Simulation summary

RPBE//rev-vdW-DF2 gives SiH<sub>4</sub> adsorbed on the silicon-terminated (112) face of tetragonal MoSi<sub>2</sub> already covered with 7.3 oxygen atoms per square nanometer (surface cell area 1.24 nm²) (remark: the same calculation in rev-vdW-DF2 missed its lab check on clean surfaces; the surface itself rearranges; the layer rearranges into a lower form than its reference; the layer has a lower arrangement that the search missed; may include a further rebuilding of the surface) an E<sub>ad</sub> (negative = bound) of 0.09 eV and a change in adsorption energy relative to the clean surface (positive = weaker binding) of -0.01 eV.
r²SCAN+rVV10 on r²SCAN geometries gives amorphous ZrO<sub>2</sub> with one added Cu atom (+2 charge state, average over supercells) (remark: not checked against measurements; a learned potential made the glass) a barrier for 10 Å migration out of its deepest site of 2.74 eV.